We ran r2SCAN+rVV10 on Sr7CaN3 (P3m1) and found that its volume per atom is 31.7 Å³ per atom. When a BaGe$_7$P$_{12}$(11$\bar{2}$0) slab (R$\bar{3}$) (terminated by a half layer of BaGe, with P beneath) is calculated with DFT (r2SCAN), the E$_{surf}$ is 0.83 J/m2.